DFT results

According to vdW-DF2, monoclinic MgSnN2 (magnesium tin nitride) (space group Cm) has a heat of formation of -0.4 eV/atom. According to PET-OMat-S (machine-learned potential), hexagonal B1 Mg2 N3 Zn1 (space group P63/mmc) (remark: without LO-TO splitting) has a highest Γ-point phonon frequency of 1830 cm^-1. At the DFT (LDA) level, orthorhombic Ba1 S1 Se1 (space group Cmcm) (remark: without LO-TO splitting) shows a highest Γ-point phonon frequency of 355 cm^-1. According to DFT-r2SCAN, rhombohedral Cd1 S1 Se3 Sn3 (space group R3m) has a heat of formation of -0.5 eV/atom. According to DFT-PBEsol, rhombohedral H2 Hf1 Te1 (space group R3m) (remark: doubtful: the gap is so narrow that the bands may be inverted) has an average electron effective mass of 0.26 m_e. At the EAM (force field) level, orthorhombic Co1 Fe1 Ni1 Pt1 (space group Pmmm) shows a volume per atom of 12 Å^3/atom. At the PET-OMat-S (machine-learned potential) level, In4AsP3 (space group Pm-3m) (+2% uniaxial strain along [110]) shows a ΔE vs. the undeformed cell of 1.911 meV atom⁻¹ and a longitudinal stress in uniaxial tension (+) or compression (−) of 1.363 GPa. According to DFT-PBEsol, BaAs2B2O7 (space group R32) has a volume per atom of 13 Å^3/atom.